First-principles data

rhombohedral ordered Sn2.5Ge0.5C2 in R3m by r2SCAN → mean density of states in a window of roughly ±0.2 eV centred on E_F 0.115 states/eV per atom
GeSb2STe3 in R3m, sheet, 1 layer by HSE06 (remark: doubtful) → IP 4.68 eV
hexagonal Sc2SeTe2 in P-6m2 by PBE → unit-cell parameter a 4.363 Å, c-axis length 9.369 Å
AsPSiZn, (11-20) film, thickness: approx. 8 Å, indexing: ordered cell, substitution: Bi for outermost As by PBE → nearest-neighbor distance averaged over all atoms 2.375 Å, distance between the outermost atomic planes 6.818 Å, first-neighbor distance from a substitutional site to the film's host atoms 2.616 Å
monoclinic NbSe4W in C2/m, sheet, number of layers: 2 by PBE+D3(BJ) → cleaving energy 0.63 J/m^2
trigonal ordered MoSe0.5Te1.5 in P3m1, Bi incorporated on the Te sublattice (site 6 of 6), site fraction 1/18 by rVV10 (remark: doubtful: the moment doesn't fit the electron count, so bands are partly filled on this k-mesh) → M_tot per cell 0.504 μ_B, maximum local spin moment 0.081 μ_B
trigonal MgTe3Zn2 in P3m1, neutral vacancy on the Zn sublattice (site 1 of 2), supercell size: 24 atoms, reference: pure elements by PBE+D4 (remark: doubtful: it includes the strain energy of another functional's geometry) → E_form 2.27 eV
tetragonal AgAuMg2 in P4/mmm by PET-MAD-S 1.6 (machine-learned potential) → bulk modulus 78 GPa
triclinic ordered Ge0.1875Si0.8125 in P1, Ga incorporated on the Si sublattice (site 4 of 13), site fraction 1/26 by PBEsol → ΔE_sub 0.48 eV
rhombohedral AlGaInO6Sc in R3 by LDA → Debye temperature Θ_D from the average sound velocity 629.0 K
Y3SiF5 in P-62m, neutral F vacancy (3-fold site), 27-atom cell by PBEsol → theoretical energy gap between occupied and unoccupied states 0.000 eV
orthorhombic S4SnTi(110) in Imma, 7.6-Å-thick slab by HSE06 → IP 6.73 eV